- amorphous oxide with a metal composition of In:Ga:Zn = 2:3:1, Zn atom (bonded to 4 O at 1.92 to 2.06 Å), defect-free, quenched sample 1: DFT (r2SCAN) (remark: such values missed their lab check; a learned potential made the glass) quadrupole coupling C_Q of ⁶⁷Zn -18.3 MHz, field-gradient asymmetry η 0.35
- molecular N2 at an interstitial site in a-In-Zn-O (In:Zn atomic ratio 5:1), charge 0, as an N2 molecule, with N bonded to In at 2.63 Å, and N bonded to In at 2.62 Å: DFT (r2SCAN) (remark: a learned potential made the glass) N-N bond length 1.096 Å, highest harmonic wavenumber of the defect's atoms, with the host held 2352 cm-1, mean Bader charge of that N -0.06 e
- amorphous oxide with a metal composition of In:Ga:Zn = 1:2:1, Ga atom (bonded to 4 O; 3.01 Å from the defect) at interstitial H (charge -1; as H on metal; nearest metals Ga at 1.5 Å, Ga at 2.7 Å, In at 2.8 Å, Ga at 3.0 Å and Ga at 3.0 Å): DFT (r2SCAN) (remark: such values missed their lab check; a learned potential made the glass; usually not the lowest form at this charge; includes a lasting rearrangement of the glass) quadrupole coupling C_Q of ⁷¹Ga -10.7 MHz, field-gradient asymmetry η 0.57
- wurtzite AlN (space group P63mc), Zn on Al's site next to a vacancy of N, charge 0: DFT (r2SCAN) (remark: such values missed their lab check, which had only other elements) initial-state Al 2p binding-energy shift from the perfect crystal (mean over 3 atoms 2.4 Å from the defect's centre) 0.66 eV, initial-state Al 2p binding-energy shift from the perfect crystal (one atom 2.9 Å from the defect's centre) -0.18 eV, initial-state Al 2p binding-energy shift from the perfect crystal (mean over 2 atoms 3.3 Å from the defect's centre) -0.18 eV
- dissociation of adsorbed SiH2F2 into adsorbed SiHF2 and H on Ni/Si-terminated NiSi(010) (b < a < c setting): harmonic transition-state theory on r²SCAN+rVV10//rev-vdW-DF2 (remark: the same calculation in rev-vdW-DF2 missed its lab check on barriers) log10 of the forward rate constant in s⁻¹ (200 °C) 11.4, log10 of the forward rate constant in s⁻¹ (300 °C) 11.7, log10 of the forward rate constant in s⁻¹ (400 °C) 12.0, log10 of the backward rate constant in s⁻¹ (300 °C, per site at unit coverages) 6.4, log10 of the reaction probability per collision from the gas (300 °C) 0.0
- the gas-phase dissociation HfCp(OH)3⁺ → Hf(OH)3 + Cp⁺: ωB97M-V//ωB97X-D3(BJ) (remark: not checked against measurements) dissociation energy at 0 K 4.24 eV
- Sb-doped antipolar orthorhombic Pbca Hf0.5Zr0.5O2 with 6.25% Sb on the cation sites and 1.56% charge-compensating O vacancies on the O sites, stress-free, one quasi-random Hf15Zr15Sb2O63 cell: r²SCAN+rVV10 mean Bader charge of Sb 2.03 e, mean Bader charge of Hf 2.73 e, mean Bader charge of Zr 2.69 e, mean Bader charge of O -1.35 e
- Mg substituting for Mo at the (112)[1-10] symmetric tilt grain boundary in C11b MoSi2, one solute atom per 0.82 nm²: RPBE (remark: not checked against measurements) segregation energy from a substitutional site in bulk MoSi2 (negative if bound) (most stable site) -1.31 eV
- amorphous oxide with a metal composition of In:Ga:Zn = 4:1:1, In atom (neighbours O at 2.08, 2.13, 2.19 and 2.22 Å; H at 1.80 Å; nearest metal Zn at 3.04 Å; 1.8 Å from the defect) at an O vacancy holding one H (charge +1; as H on metal; the missing O was bonded to 2 In, 1 Ga and 1 Zn; nearest metals In at 2.1 Å, Ga at 2.1 Å, In at 2.2 Å, Zn at 2.4 Å and Zn at 3.4 Å): DFT (r2SCAN) (remark: not checked against measurements; a learned potential made the glass; without the cell's charged background, about 0.2 eV higher per unit of positive charge; with the core hole its sign may differ) initial-state In 1s binding-energy shift (relative to its element's mean in the defect-free film) 0.46 eV, initial-state In 1s binding-energy shift (relative to the same atom without the defect) 0.23 eV
- amorphous InGaZnO4 of low density (5.24 g/cm³), H atom (of a hydroxyl; nearest O at 0.964 and 2.64 Å; its O has Ga at 1.95 Å (which has 5 O), In at 2.28 Å (6 O)) at interstitial H (charge -1; as a hydroxyl; nearest metals Ga at 2.4 Å, Zn at 2.8 Å, In at 2.9 Å, Ga at 3.0 Å and Ga at 3.2 Å): DFT (r2SCAN) (remark: such values missed their lab check, which had only other elements; a learned potential made the glass; it may ionize in a larger cell; metals trap two of the electrons, and in HSE06 such forms are almost never as stable as charge +1; includes a lasting rearrangement of the glass) quadrupole coupling C_Q of ²H 0.309 MHz, field-gradient asymmetry η 0.05
- OH-terminated amorphous HfO2 (6.7 OH nm⁻²), reaction HfCl4 → HfCl3* + Cl* at a full inhibitor layer of butylphosphonic acid (bound by BuPO3H2 + OH* → PC4H10O3* + H2O; 3.3 per nm²), less one molecule per cell,, 1.19 nm² cell, gas at 10 Pa: transition-state theory on HSE06-D3(BJ)//r²SCAN+rVV10 (remark: not checked against measurements; an unconfirmed saddle; one patch of a glass that a learned potential made; the product can fall back, so it assumes a further step that takes 1 s; with estimated vibrations) log10 of the net rate per site in s⁻¹, ignoring competing reactions (150 °C) 0.7, log10 of the net rate per site in s⁻¹, ignoring competing reactions (250 °C) 0.7, log10 of the net rate per site in s⁻¹, ignoring competing reactions (350 °C) 0.7
- Y3Ni7B2 (space group P63/mmc, #194), r2SCAN structure: hybrid DFT (HSE06) mean Fermi velocity 3.59 ×10⁵ m/s
- aqueous cleavage of the Si-O bond of Si(CH3)3-OSi(OH)3 (a cluster model of a silylated oxide or low-k film) by F⁻ with NH4⁺, 3 further explicit waters, etchant at 1 mol/L, its parts already together, associative path: ωB97M-V/SMD//B3LYP-D4 (remark: this method missed its lab check) electronic energy of the reactant complex relative to the separated reactants -57.6 kJ/mol, electronic energy of the first transition state relative to the separated reactants (Si-F forms) 5.7 kJ/mol, electronic energy of the intermediate relative to the separated reactants (adduct) -0.2 kJ/mol, electronic energy of the second transition state relative to the separated reactants (Si-O breaks) 13.1 kJ/mol, electronic energy of the product complex relative to the separated reactants -20.0 kJ/mol
- the gas-phase dissociation CH3CO → CMe + O, parent molecule: acetyl radical: ωB97M-V//ωB97X-D3(BJ) (remark: not checked against measurements) bond dissociation energy at 0 K 7.79 eV
- ThCr2Si2-type BaRu2As2, r2SCAN structure: DFT (r2SCAN) ballistic conductance per area (across the (001) plane) 0.206 ×10¹⁵ S/m², ballistic conductance per area (across the (100) plane) 0.305 ×10¹⁵ S/m², ballistic conductance per area (across the (110) plane) 0.295 ×10¹⁵ S/m², ballistic conductance per area (across the (101) plane) 0.300 ×10¹⁵ S/m², ballistic conductance per area (across the (111) plane) 0.291 ×10¹⁵ S/m²
- B-doped wurtzite GaN with B on 8.33% of cation sites, stress-free, one quasi-random Ga44B4N48 cell, single domain: r²SCAN+rVV10 (remark: not checked against measurements) piezoelectric constant e33 0.60 C/m², piezoelectric constant e31 -0.39 C/m², piezoelectric constant e15 -0.26 C/m², piezoelectric constant e31,f of a clamped film -0.53 C/m²
- hydroxylated α-cristobalite SiO2(101) with 4.9 single silanols per nm², reaction O-Hf(C5H5)(NMe2)2* → O-HfH(C5H5)(NMe2)* + MeN=CH2 (β-hydride elimination; following O-H* + HfCp(NMe2)3 → O-Hf(C5H5)(NMe2)2* + HNMe2; the grafted Hf is bonded to one O of the surface), 1.63 nm² cell: transition-state theory on ωB97M-V//r²SCAN+rVV10 (remark: not checked against measurements; a lower path may exist; the products lie above the transition state) log10 of the rate constant of crossing the barrier in s⁻¹ (100 °C) -14.8, log10 of the rate constant of crossing the barrier in s⁻¹ (200 °C) -8.9, log10 of the rate constant of crossing the barrier in s⁻¹ (300 °C) -5.1, log10 of the rate constant of crossing the barrier in s⁻¹ (400 °C) -2.4
- amorphous oxide with a metal composition of In:Ga:Zn = 1:1:2, O atom (bonded to 2 Ga and 2 Zn at 1.94 to 2.09 Å), defect-free, quenched sample 6: r²SCAN with semicore states (remark: such values missed their lab check; a learned potential made the glass) quadrupole coupling C_Q of ¹⁷O -1.63 MHz
- Σ3 [1-10] asymmetric tilt grain boundary joining the (11-1) and (-1-15) planes in rocksalt MgO: hybrid DFT (HSE06) (remark: not checked against measurements) work of separation 1.90 J/m²
- GaN in the NaCl (B1) structure containing 25% calcium and 25% hafnium on the metal sites, stress-free, one quasi-random Ga24Ca12Hf12N48 cell: DFT-LDA (remark: the same calculation in r2SCAN+rVV10 missed its lab check) energy relative to the wurtzite phase 99.8 meV per formula unit
- Si-doped rutile TiO2 (1 Si replacing Ti in 8 formula units), (110) film clamped to the lattice of RuO2, space group P1, the ideal rutile cell's axes a ≤ b, single domain at 0 K and fixed strain: DFT-LDA (remark: the same calculation in r2SCAN+rVV10 missed its lab check; a very soft mode makes the permittivity uncertain normal to the film; for one orientation of the dopants; the cell is polar, so this may be a frozen ferroelectric's response; undoped rutile TiO2 comes out much too soft) lowest principal static permittivity 95.5, middle principal static permittivity 171, highest principal static permittivity 255
- bare Ru(0001), (diisopropylamino)silane adsorbed, 1.01 nm² cell, gas at 10 Pa: transition-state theory on rev-vdW-DF2//r²SCAN+rVV10 (remark: this method missed its lab check on desorption; a lower, reacted state exists) log10 of the equilibrium fractional coverage by the intact molecule, ignoring reactions (250 °C) -5.8
- transition state of the gas-phase oxidative addition Ru(C2H5)Cp(CO) + SiH2Cl2 → RuH(SiHCl2)(C2H5)Cp(CO), singlet path: ωB97X-D3(BJ) magnitude of the imaginary frequency 188 cm-1, total Hirshfeld charge on the first reactant's atoms 0.04 e
- hafnon (HfSiO4), B dopant on a Si site (B_Si), charge +1, spin 1, about C2v symmetry: PBEsol on HSE06 geometries (remark: a lower, rearranged state exists; another electronic state than HSE06's) net spin on all the B atoms -0.03 electrons, net spin on all the Hf atoms -0.03 electrons, net spin on all the O atoms 2.06 electrons, net spin on all the Si atoms 0.00 electrons